Crystal & Space group & Case & Functional & Result \\
\hline
Sr2OBr2 & Ibam, #72 & - & PBEsol & compression modulus 35 GPa \\
francium yttrium selenide FrYSe2 & R-3m, #166 & uniaxially strained by +0.8% along [11-20] & PBEsol & strain-induced change in total energy 0.333 meV atom⁻¹; uniaxial stress (tension positive) 0.421 GPa \\